formula & symmetry & system & functional & surface energy [J/m2] \\
\hline
Zn$_5$Te$_4$Se & I-4 & (120)-oriented surface & r²SCAN+rVV10 & 0.46 \\
Pd$_4$GeSi & Pnma & (114)-oriented surface & DFT (r2SCAN) & 1.37 \\
CaSc$_5$Pd$_6$ intermetallic & Cmmm & (021)-oriented surface & DFT (r2SCAN) & 1.25 \\
Fe$_4$RhAl$_2$ intermetallic & R-3m & (01-18)-oriented surface & DFT (r2SCAN) & 2.19 \\
zirconium gallium oxide Zr$_3$GaO & Cmcm & (010)-oriented surface & DFT (LDA) & 1.90 \\
ruthenium silicide Ru$_5$Si$_3$ & Pbam & (201)-oriented surface & DFT (PBEsol) & 2.37 \\
zirconium selenide Zr$_5$Se$_8$ & Cm & (100)-oriented surface & r²SCAN+D4 & 0.13 \\
Cu$_2$ZnGeTe$_2$S$_2$ & Pmn2$_1$ & (120)-oriented surface & DFT (r2SCAN) & 0.23 \\